| compound | symmetry | case | method | remark | mass-weighted displacement ΔQ between the charge states (-1/-2) [amu^½ Å] | largest displacement of an atom between the charge states (-1/-2) [Å] |
|---|---|---|---|---|---|---|
| zinc-blende GaAs | F-43m | Si on As's site next to a vacancy of As, net spin 1 μB at charge -1 and 0 μB at charge -2, in a metastable form at charge -1 | r2SCAN | one charge is never the lowest (negative U); the pair isn't bound at some charges | 13.57 | 0.78 |